Simulation summary

r2SCAN+rVV10 with HSE06 band edges predicts that a C2/m SrBi2O4(100)/Fm-3m MgO(100) junction has a valence-band edge of SrBi2O4 above that of MgO of 0.633 eV and a conduction-band edge of SrBi2O4 above that of MgO of -2.53 eV.

r2SCAN+rVV10 with HSE06 band edges gives Fm-3m Ag(100) on I4/mmm Sr2TiO4(001), fit 2 (remark: this method failed a lab check: a barrier's change between two metals on one substrate) an n-type SBH of 0.909 eV and a p-type SBH of 2.63 eV.

r2SCAN+rVV10 predicts that Fm-3m Rb2Te(111) covered by Fm-3m TiN(100) has a shortest film–substrate distance of 3.04 Å and an interface dipole potential of 1.52 eV.

r2SCAN+rVV10 predicts that F-43m InP(110) covered by I-42m Cu2ZnGeS4(110) has a W_sep of 0.964 J/m², a shortest film–substrate distance of 2.17 Å and an interface dipole potential of -0.0609 eV.

r2SCAN+rVV10 with HSE06 band edges predicts that the P6_3/mmc Mg(10-10)/I4_1/amd TiO2(101) contact (remark: this method failed a lab check: a barrier's change between two metals on one substrate) has an n-type SBH of 0.0251 eV and a p-type SBH of 3.57 eV.

r2SCAN+rVV10 predicts that Cmcm SnSe(010) covered by Pm-3m ScRh3(100) has a shortest film–substrate distance of 2.40 Å and an interface dipole potential of 1.15 eV.

r2SCAN+rVV10 gives Fm-3m RbF(100) covered by Fdd2 PtF4(010) a W_sep of 0.388 J/m², a shortest film–substrate distance of 2.83 Å and an interface dipole potential of 3.01 eV.

r2SCAN+rVV10 gives I4/mmm Na2HgO2(110) covered by Pm-3m Ca3PN(110) a W_sep of 0.856 J/m², a shortest film–substrate distance of 2.27 Å and an interface dipole potential of -0.657 eV.